{"compound": "TiSi", "system": "(001) thin film, ≈10 Å thick, Si → Cu substitution at the outermost Si sites", "method": "DFT (PBEsol)", "DOS within ~0.2 eV of E_F [states/eV per atom]": 0.896, "spin polarization near E_F [%]": 6.94, "maximum local spin moment [Bohr magnetons]": 0.522}